Simulation summary

SnSiC₄N₈ (P4̄3m) | PET-OMat-S (machine-learned potential) | heat of formation -0.01 eV per atom
Cu₃AgMo₂Ni₂ (P4mm) | DFT (LDA) (remark: doubtful: it includes the strain energy of another functional's geometry) | heat of formation 0.12 eV per atom
CoZrHfSi₂ (C2/m) | MS-PBEl (remark: doubtful: it includes the strain energy of another functional's geometry) | heat of formation -0.84 eV per atom
Nb₂S₂SeTe, two-dimensional structure | DFT-PBEsol | heat of formation -0.88 eV per atom
Ru₆WSi₅ (Cmmm) | optB86b-vdW (remark: doubtful: it includes the strain energy of another functional's geometry) | heat of formation -0.37 eV per atom
Mg₂SiS₄ (P3̄m1) | AM05 | heat of formation -1.06 eV per atom
ordered PtGe₀.₅Si₀.₅ (Pmc2₁) | DFT (r2SCAN) | heat of formation -0.57 eV per atom
Ti₃Co₂Ge₄ (C2/m) | BEEF-vdW (remark: doubtful: it includes the strain energy of another functional's geometry) | heat of formation -0.39 eV per atom
BiTi₂Sc₂Sb (Cmcm) | r²SCAN+SOC (remark: doubtful: it includes the strain energy of another functional's geometry) | heat of formation -0.63 eV per atom
C5H8Cl8Ta2O5 (P21/c) | DFT (LDA) (remark: doubtful: it includes the strain energy of another functional's geometry) | heat of formation -1.11 eV per atom
ZrTiSe2S2 (P2/m) | r²SCAN+D3(BJ) | heat of formation -1.57 eV per atom
Ga₄AgPdTi₂ (Amm2) | revTPSS (remark: doubtful: it includes the strain energy of another functional's geometry) | heat of formation -0.36 eV per atom